Simulation summary

formula; system; functional; remark; result
N dangling bond (back-bonded to two Si) near the SiO2/Si3N4 interface; 3.7 Å into the amorphous Si3N4 from interface 2; HISS; "one site in one model; the glass itself may hold the carrier; the defect moves or rebonds away from this site; the same calculation in HSE06 missed its lab check"; +2/0 CTL referenced to the VBM of amorphous Si3N4 0.99 eV
an N vacancy near the interface of Si3N4 on the polar faces of GaN; 5.1 Å into the amorphous Si3N4 from interface 1, the Ga face, (0001), of GaN against Si3N4, at a site bonded to 3 Si; HSE06; "one site in one model; includes a wider rearrangement of the stack; this method missed its lab check"; "0/-1 CTL referenced to the VBM of amorphous Si3N4 2.47 eV; conduction band minimum of amorphous Si3N4 minus the (0/-1) charge transition level 1.97 eV"